DFT results

We ran HSE06 on IrCu5 (#155) (remark: doubtful: it includes the strain energy of another functional's geometry) and found that its E_form is 0.1 eV/atom. We ran r2SCAN+D3(BJ)-ATM on ZrAuGa (#12) and found that its E_form is -0.6 eV/atom. When ZrTa2Ru6In3 (Cmmm) is calculated with PBEsol, the E_form is -0.3 eV/atom. We ran vdW-DF3-opt1 on ordered Mg0.5Cd0.25Zn0.25Te0.5Se0.5 (#25) and found that its E_form is -0.8 eV/atom. We ran PET-OMat-S (machine-learned potential) on AuCu3 (Pmmm) and found that its E_form is 0.0 eV/atom. In the lab, AuCu3 (phase not stated) shows a formation enthalpy of -27.5 kJ/mol (298 K). When In4NPAs2 (P-42m) is calculated with PBEsol+SOC (remark: doubtful: it includes the strain energy of another functional's geometry), the E_form is 0.0 eV/atom. We ran HSE06 on ordered HfSn0.5Ge0.5O4 (#35) and found that its E_form is -2.6 eV/atom. When Mg2SnTe3 (P-3m1) is calculated with LDA (remark: doubtful: it includes the strain energy of another functional's geometry), the E_form is -0.6 eV/atom.